Relaxed structures from a DFT study of the recoil ejection of ZrF from the surface of fluorinated monoclinic ZrO2(001), with 7.5 bridging F per nm²; 1 Zr-F and 1 F-Zr bonds to the surface and whose Zr lies 1.14 Å below the highest atom

They can include metastable forms, forms that only their symmetry keeps from distorting, and reference structures, such as a clean host or a free molecule. Many lattices were held, and may come from another functional. Learned potentials proposed many of the starting structures, and made any amorphous part.

A slab (32 F, 112 O and 64 Zr atoms), relaxed in r2SCAN with the first 56 atoms held:
208
Lattice="10.2553 10.4642 0 -10.2553 10.4642 0 0 0 24.5" pbc="T T F"
F -1.045 1.178 2
F -6.173 6.41 2.001
F -1.045 6.41 2
F 4.083 6.41 2.001
F -6.173 11.642 2
F -1.045 11.642 2
F 4.083 11.642 2
F -1.045 16.874 2
O -0.841 3.775 2.249
O -5.97 14.239 2.25
O -0.841 14.239 2.249
O 4.286 14.239 2.25
O -5.969 9.007 2.25
O -0.842 9.007 2.25
O 4.287 9.007 2.25
O -0.842 19.471 2.25
F -3.697 6.223 2.606
F 1.429 6.222 2.605
F -8.825 11.456 2.605
F -3.698 11.454 2.606
F 1.43 11.456 2.605
F 6.557 11.454 2.606
F -3.697 16.688 2.606
F 1.429 16.687 2.605
Zr -2.064 4.962 3.159
Zr 3.063 4.962 3.159
Zr -7.192 10.194 3.159
Zr -2.065 10.194 3.16
Zr 3.063 10.194 3.159
Zr 8.191 10.194 3.16
Zr -2.064 15.426 3.159
Zr 3.063 15.426 3.159
Zr 0.015 2.413 3.381
Zr -5.112 7.645 3.382
Zr 0.015 7.645 3.381
Zr 5.143 7.645 3.382
Zr -5.113 12.877 3.381
Zr 0.014 12.877 3.381
Zr 5.142 12.877 3.381
Zr 0.015 18.11 3.381
O -3.439 3.578 3.772
O 1.687 3.578 3.772
O -8.568 8.81 3.772
O -3.44 8.811 3.773
O 1.687 8.81 3.772
O 6.815 8.811 3.773
O -3.439 14.042 3.772
O 1.687 14.042 3.772
O -1.466 6.48 4.48
O 3.662 6.481 4.479
O -6.593 11.713 4.48
O -1.466 11.713 4.48
O 3.662 11.713 4.48
O 8.789 11.713 4.48
O -1.466 16.945 4.48
O 3.662 16.945 4.479
O -1.057 3.918 4.796
O -6.186 9.15 4.796
O -1.058 9.15 4.796
O 4.07 9.15 4.796
O -6.186 14.382 4.796
O -1.057 14.382 4.796
O 4.07 14.382 4.796
O -1.058 19.614 4.796
O 0.893 1.596 5.279
O -4.235 6.829 5.279
O 0.893 6.828 5.279
O 6.02 6.829 5.279
O -4.235 12.061 5.279
O 0.893 12.06 5.279
O 6.02 12.061 5.279
O 0.893 17.293 5.279
Zr -2.635 2.798 5.707
Zr 2.492 2.798 5.707
Zr -7.763 8.03 5.707
Zr -2.635 8.03 5.707
Zr 2.492 8.03 5.707
Zr 7.62 8.03 5.707
Zr -2.635 13.262 5.707
Zr 2.492 13.262 5.707
Zr -0.362 5.459 6.136
Zr 4.766 5.459 6.136
Zr -5.489 10.691 6.136
Zr -0.362 10.691 6.136
Zr 4.766 10.691 6.136
Zr 9.894 10.691 6.136
Zr -0.362 15.924 6.136
Zr 4.766 15.924 6.136
O -3.841 4.243 6.502
O 1.287 4.243 6.502
O -8.968 9.475 6.502
O -3.841 9.475 6.502
O 1.287 9.475 6.502
O 6.415 9.475 6.502
O -3.841 14.707 6.502
O 1.287 14.707 6.502
O -1.93 6.566 7.092
O 3.198 6.565 7.092
O -7.058 11.798 7.092
O -1.93 11.798 7.093
O 3.198 11.798 7.092
O 8.325 11.798 7.093
O -1.93 17.03 7.092
O 3.198 17.03 7.092
O -1.475 3.883 7.397
O 3.653 3.883 7.397
O -6.602 9.115 7.397
O -1.475 9.115 7.397
O 3.653 9.115 7.397
O 8.781 9.115 7.397
O -1.475 14.347 7.397
O 3.653 14.347 7.397
O 0.435 0.973 7.993
O -4.693 6.205 7.993
O 0.434 6.205 7.993
O 5.562 6.205 7.993
O -4.693 11.438 7.993
O 0.435 11.438 7.993
O 5.562 11.438 7.993
O 0.434 16.67 7.993
Zr -3.038 4.991 8.353
Zr 2.09 4.991 8.353
Zr -8.165 10.223 8.353
Zr -3.038 10.223 8.353
Zr 2.09 10.223 8.353
Zr 7.217 10.223 8.353
Zr -3.038 15.455 8.353
Zr 2.09 15.455 8.353
Zr -0.773 2.426 8.784
Zr -5.9 7.658 8.784
Zr -0.773 7.658 8.784
Zr 4.355 7.658 8.784
Zr -5.9 12.89 8.784
Zr -0.773 12.89 8.784
Zr 4.355 12.89 8.784
Zr -0.773 18.122 8.784
O 0.845 3.605 9.194
O -4.283 8.837 9.194
O 0.845 8.837 9.194
O 5.973 8.837 9.194
O -4.282 14.069 9.194
O 0.845 14.069 9.194
O 5.973 14.069 9.194
O 0.845 19.301 9.194
O -2.356 6.537 9.706
O 2.772 6.537 9.706
O -7.484 11.769 9.706
O -2.356 11.769 9.706
O 2.772 11.769 9.706
O 7.899 11.769 9.706
O -2.356 17.001 9.706
O 2.772 17.001 9.706
O -1.929 3.976 10
O 3.199 3.976 10
O -7.057 9.208 10.001
O -1.929 9.208 10.001
O 3.199 9.208 10.001
O 8.326 9.208 10.001
O -1.929 14.44 10
O 3.199 14.44 10
O 0.009 1.67 10.737
O -5.118 6.902 10.737
O 0.009 6.902 10.737
O 5.137 6.902 10.737
O -5.118 12.135 10.737
O 0.009 12.135 10.737
O 5.137 12.135 10.737
O 0.009 17.367 10.737
Zr 1.702 2.8 11.104
Zr -3.425 8.032 11.105
Zr 1.702 8.032 11.105
Zr 6.83 8.032 11.105
Zr -3.425 13.264 11.105
Zr 1.702 13.264 11.104
Zr 6.83 13.264 11.104
Zr 1.702 18.496 11.105
Zr -1.354 5.503 11.347
Zr 3.773 5.503 11.347
Zr -6.482 10.735 11.347
Zr -1.354 10.735 11.347
Zr 3.773 10.735 11.347
Zr 8.901 10.735 11.347
Zr -1.354 15.968 11.347
Zr 3.773 15.967 11.347
F 0.308 4.259 11.849
F -4.82 9.491 11.849
F 0.307 9.491 11.849
F 5.435 9.491 11.849
F -4.82 14.723 11.849
F 0.308 14.723 11.849
F 5.435 14.723 11.849
F 0.307 19.955 11.849
O -2.588 6.679 12.264
O 2.54 6.679 12.264
O -7.715 11.911 12.264
O -2.588 11.911 12.264
O 2.54 11.911 12.264
O 7.668 11.911 12.264
O -2.587 17.143 12.264
O 2.54 17.143 12.264
F -2.352 4.034 12.488
F 2.775 4.034 12.488
F -7.48 9.266 12.488
F -2.352 9.266 12.488
F 2.775 9.266 12.488
F 7.903 9.266 12.488
F -2.352 14.498 12.488
F 2.775 14.498 12.488
